Compound & Symmetry & Theory & Mean atomic volume [Å3/atom] \\
\hline
InGaV2O6 & P-1 & r2SCAN+U & 11.6 \\
Sc2TiAl & Fm-3m & DFT (r2SCAN) & 20.5 \\
Au$_{2}$MgS$_{2}$ & C222, #21 & r2SCAN+rVV10 & 22.5 \\
GaSi$_{5}$ & P-3m1, #164 & DFT (r2SCAN) & 20.1 \\
NbSi$_{2}$N$_{4}$ & P6$_{3}$/mmc, #194 & DFT (r2SCAN) & 10.8 \\
Cd2CoO4 & Fd-3m & r2SCAN+U & 12.7 \\
WSnTiO$_{7}$ & C2, #5 & r2SCAN+rVV10 & 11.4 \\
TiZrO$_{3}$ & Cc, #9 & r2SCAN+U & 12.1 \\